Computed values

With r2SCAN+rVV10, we obtain for the bismuth fluoride BiF$_4$ [Cmcm] a net moment of 0.00 μB/atom. With DFT (r2SCAN), we obtain for rock-salt CsCl [Fm$\bar{3}$m] a net moment of 0.00 μB/atom. Calculations on YBH [Cmcm] with r2SCAN+rVV10 yield a net moment of 0.00 μB/atom. Calculations on Sm$_4$O$_4$S$_3$ [Amm2] with DFT (r2SCAN) (remark: 4f moments left out) yield a net moment of 0.00 μB/atom. Calculations on ordered Cd$_{0.5}$Zn$_{0.5}$BeTe$_2$ [I$\bar{4}$] with vdW-DF3-opt2 yield a net moment of 0.00 μB/atom. Calculations on the strontium copper phosphide SrCuP [P4/nmm] with DFT (r2SCAN) yield a net moment of 0.00 μB/atom. With DFT (r2SCAN), we obtain for Ba5Tl2In3Sn [P-6m2] a net moment of 0.00 μB/atom. With DFT (r2SCAN), we obtain for the cesium titanium fluoride CsTiF$_5$ [P4/m] a net moment of 0.00 μB/atom.